MgCuP in Pnma, +3% shear strain between [100] and [001] by DFT-r2SCAN => mean nearest-neighbour (NN) spacing 2.455 Å, min. P–1NN distance 2.376 Å, largest P–ligand distance in the first coordination shell 2.771 Å
Tm2Co7B3 in P6/mmm by DFT-PBE => lattice parameter along the a axis 4.979 Å, c lattice constant 12.75 Å; vs expt.: a = 5.016 Å (298 K)
zhangpeishanite (BaFCl), +1% strain along [110], no Poisson relaxation by AM05 => calculated smallest direct gap 5.428 eV
cubic perovskite CsHgF3 in Pm-3m, +2.4% (001) biaxial strain by DFT-PBEsol (remark: without LO-TO splitting) => top zone-centre optical mode 395 cm⁻¹
ordered Hf0.8Zr0.2N in R-3m, under 9 GPa by LAK => density of states N(E) averaged over approximately EF ± 0.2 eV 0.282 states/eV per atom
calomel (HgCl), in the HgBr lattice by DFT (LDA) => lowest Γ-point phonon frequency excluding acoustic modes (imaginary reported as negative) 35.64 cm⁻¹
Sc5AlN6 in C2/m by DFT-PBEsol => lattice parameter along the a axis 16.18 Å, unit-cell edge length b 3.119 Å, c lattice constant 5.415 Å, density 4.323 g/cm³, mean nearest-neighbour (NN) spacing 2.183 Å, lattice parameter β (conventional cell) 109.2 °
Ba3CaMn4F16 in Cm by PBE+U => largest single-site spin moment (m_max) 4.670 μB